1. CdZnO2 (Cm), Ga substituting for Cd (site 1 of 3), 16.7% Ga: revTPSS computed gap between filled and empty levels 0.000 eV
2. Bi2NiPdY2 (#160), cobalt at the nickel position, substituted fraction x = 1/4: DFT-r2SCAN computed gap between filled and empty levels 0.000 eV